formula & case & theory & remark & infrared intensity I$_⊥$ (per cell, field perpendicular to the surface plane) [km/mol] \\
\hline
hydroxylated m-HfO$_2$($\bar{1}$11) with 2.3 terminal and 2.3 bridging OH groups per nm² & band of the wag of CH2 bonded to C and Si (mixed with the rock of CH3 bonded to C; one mode per cell) at the reacting site after the step O-H* + Si(nPr)Cl3 → O-Si(nPr)Cl2* + HCl, 1.3 nm² cell & r2SCAN+rVV10 & not checked against measurements; the product may have lower forms & 1.0 \\